Calculated properties

Calculations on a slab cut parallel to the (10-10) plane of AuAgSn<sub>2</sub> (about 7 Å thick, with Si for the outermost Sn) with LDA yield a nearest-neighbor distance averaged over all atoms of 2.596 angstrom, a separation of the outermost nuclei along the surface normal of 4.596 angstrom and a substituent–host NN distance in the slab of 2.486 angstrom.
Calculations on the (110) surface of V5S4 (space group I4/m) (12.5 Å film) with PBEsol yield a computed E<sub>g</sub> of 0.0 eV.
With PBEsol, we obtain for the (010) surface of FeB-type YNi (space group Pnma) (6.1 Å film) a density of states N(E) averaged over approximately E<sub>F</sub> ± 0.2 eV of 0.658 states/eV per atom.
With SevenNet-l3i5 (machine-learned potential), we obtain for FeB-type lanthanum monosilicide(001) surface (space group Pnma) (5.9 Å film) a surface energy γ of 0.8 J m-2.
With r2SCAN, we obtain for a neutral V<sub>S</sub> center in CsGaS<sub>2</sub>-mC16 (32-atom cell, from the pure elements) an E<sub>f</sub> of 2.7 eV.
With PBEsol, we obtain for CSi3 (space group Cm) an average volume per atom of 15 Å³/atom.
Calculations on a sheet of SnSSe (space group Cm) (1 layer) with PBE+D3 yield a hole eff. mass (directional harmonic avg.) of 0.429 m0.
Calculations on a Ga<sub>Zn</sub> center (site 5 of 6) in MgZn<sub>3</sub>SSe<sub>3</sub> (space group Pm) (1 in 12) with PBE yield a computed largest energy gap near the Fermi level of 1.413 eV and a computed HOMO-LUMO gap of 0.000 eV.
Calculations on alpha-NaFeO2-type potassium bismuth disulfide(11-20) surface (8.3 Å film) with PBEsol+D3(BJ) yield an E<sub>vac</sub> − E<sub>CBM</sub> of 2.5 eV.
Calculations on ZrCl4 (space group P2/c) with LDA yield a computed E<sub>g</sub> of 3.2 eV.
With HSE06, we obtain for In2PAs (space group R3m) a computed E<sub>g</sub> of 0.8 eV.
Calculations on TiNbSi<sub>4</sub> (space group P2<sub>1</sub>/m) with PBEsol yield a density of states N(E) averaged over approximately E<sub>F</sub> ± 0.4 eV of 0.402 states/eV per atom.